Calculations on the reaction Si-N + H2 → Si-H + H-N of one molecule with one Si-N bond in hydrogenated amorphous silicon carbonitride (SiCN:H) with 39% H (modelled as Si36N22C28H54) (at one 1.77 Å bond picked as typical, with the attacked Si bonded to 1 N and 3 C, and the leaving N to 3 Si at angles of 113° and 119° to the bond) with transition-state theory on r²SCAN+rVV10 (remark: not checked against measurements; the glass is a bond-switching model; the highest of 2 saddles; no tunnelling or back reaction) yield a lg A at 25 °C (prefactor A in s⁻¹, incl. ZPVE contribution) of 9.2, a log10 of the reaction rate constant k in s⁻¹ at 400 °C, starting from the molecular precursor state beside the bond of -11.2, a log10 of the number of reactions per bond per second at 400 °C when equilibrated with the gas at 1 bar of -13.6, a lg A at 400 °C (prefactor A in s⁻¹, incl. ZPVE contribution) of 9.1, a log10 of the reaction rate constant k in s⁻¹ at 900 °C, starting from the molecular precursor state beside the bond of -2.7 and a log10 of the number of reactions per bond per second at 900 °C when equilibrated with the gas at 1 bar of -5.0.
Calculations on the reaction Si-O + HBr → Si-Br + H-O of one molecule with one Si-O bond in organosilicate glass (SiCOH) with two methyl groups to three Si (modelled as Si27C18O45H54) (at one 1.64 Å bond picked for a low product, with the attacked Si bonded to 3 O and 1 C, and the leaving O to 2 Si at an angle of 134° to the bond) with transition-state theory on r²SCAN+rVV10 (remark: not checked against measurements; the glass is a bond-switching model; rough, as the saddle's unstable mode wasn't resolved; no tunnelling or back reaction) yield a lg A at 25 °C (prefactor A in s⁻¹, incl. ZPVE contribution) of 10.8, a log10 of the reaction rate constant k in s⁻¹ at 400 °C, starting from the molecular precursor state beside the bond of 1.5, a log10 of the number of reactions per bond per second at 400 °C when equilibrated with the gas at 1 bar of -4.6, a lg A at 400 °C (prefactor A in s⁻¹, incl. ZPVE contribution) of 11.4, a log10 of the reaction rate constant k in s⁻¹ at 900 °C, starting from the molecular precursor state beside the bond of 5.9 and a log10 of the number of reactions per bond per second at 900 °C when equilibrated with the gas at 1 bar of -0.4.